First-principles data

crystal, symmetry, system, theory, binding energy of the complex for E_F at the VBM (energy cost of separating the pair) [eV], binding energy of the complex for E_F at midgap (energy cost of separating the pair) [eV], binding energy of the complex for neutral pair from neutral constituents (energy cost of separating the pair) [eV]
α-quartz silicon dioxide, P3₂21, B–Na defect pair (B_Si–Naᵢ), HSE, 0.26, 1.38, 6.89